Simulation summary

Crystal & Space group & Case & Method & Remark & Highest phonon wavenumber at q = 0 (without LO–TO splitting) [1/cm] \\
\hline
InGa2Se2 & R3m & - & DFT (PBEsol) & without LO-TO splitting & 167 \\
Si2CSn & Fmm2 & +3% biaxial strain in the (010) plane, other dimensions held & PET-OMAD-S (machine-learned potential) & without LO-TO splitting & 645 \\
Ge7S5SeTe & R3m & - & DFT (PBEsol) & without LO-TO splitting & 258 \\
V2CuS4 & Imm2 & at 20 GPa & DFT (PBEsol) & without LO-TO splitting & 520 \\
CaAgSeCl & R-3m & - & rVV10 & without LO-TO splitting & 243 \\
Al5As2Bi3 & R3m & on the lattice of Al5As2Sb3 & PET-OMat-S (machine-learned potential) & without LO-TO splitting & 367 \\
LuO2 & P-1 & - & PET-MAD-S 1.6 (machine-learned potential) & without LO-TO splitting & 869 \\
CsAg & Pm-3m & - & DFT (PBEsol) & without LO-TO splitting & 64 \\
Ta2CrIr & P4/mmm & -2.4% biaxial strain in the (001) plane & PET-OMAD-S (machine-learned potential) & without LO-TO splitting & 265 \\
Pd2Ag3 & C2/m & - & EAM (force field) & without LO-TO splitting & 180 \\
W2V2CN3 & Cmmm & - & PET-OMat-S (machine-learned potential) & without LO-TO splitting & 804 \\
Sc2C3N6 & R-3c & - & DFT (r2SCAN) & without LO-TO splitting & 2277 \\
AlGa2Ge & P4/mmm & - & DFT (r2SCAN) & without LO-TO splitting & 211 \\
Hf4ZrN4 & I4/m & - & DFT (PBEsol) & without LO-TO splitting & 555 \\
Pb2Cd2S3Te & Cm & +1.6% uniaxial strain along [010] & hybrid DFT (HSE06) & without LO-TO splitting & 237 \\
TiMnRhGe & F-43m & - & hybrid DFT (HSE06) & without LO-TO splitting & 284 \\